First-principles data

When VNiSi (space group F-43m) is calculated with PET-OMat-S (machine-learned potential), the polycrystalline shear modulus in the Voigt-Reuss-Hill approximation is 72.45 GPa, the VRH Young's modulus is 188.5 GPa, the single-crystal elastic constant C11 is 237.7 GPa, the single-crystal elastic constant C12 is 118.1 GPa, the single-crystal elastic constant C44 is 82.32 GPa and the VRH Poisson's ratio is 0.301. We ran MACE-MPA-0 (machine-learned potential) on HfGeO4 (space group I-4m2) and found that its polycrystalline shear modulus in the Voigt-Reuss-Hill approximation is 62.73 GPa, its VRH Young's modulus is 167.3 GPa, its single-crystal elastic constant C11 is 279.1 GPa, its single-crystal elastic constant C12 is 93.26 GPa, its single-crystal elastic constant C13 is 128.4 GPa and its single-crystal elastic constant C33 is 254.1 GPa.